rutile SnO2 (P42/mnm), vacancy of O next to a vacancy of Sn / DFT-HSE06 (remark: the host may rearrange around v_O–v_Sn(+1); v_O–v_Sn can rearrange into a lower defect) / metastable E(+1/0) - E_VBM: 1.84 eV / metastable E_CBM - E(+1/0): 1.00 eV
triclinic Ca5Ge3O11 (P-1, No. 2), germanium self-interstitial (Ge_i) / DD-RSH-CAM (remark: further charges may be stable) / E(+4/+2) - E_VBM: 3.06 eV / E_CBM - E(+4/+2): 4.09 eV / E(+2/0) - E_VBM: 4.78 eV / E_CBM - E(+2/0): 2.37 eV
trigonal GaGeAsS(0001) slab (P3m1, No. 156), S termination above Ga, from the bulk band edges / r2SCAN+rVV10 / E_vac − E_CBM: 3.85 eV
rhombohedral lanthanum aluminate (R-3c, No. 167), vacancy–magnesium complex (VAl–MgAl) / DFT-r2SCAN / lowest obtained energy ΔE_min at 5.36 Å defect spacing and charge -4, measured from the closest-pair configuration: -0.26 eV / lowest obtained energy ΔE_min at 5.37 Å defect spacing and charge -4, measured from the closest-pair configuration: -0.27 eV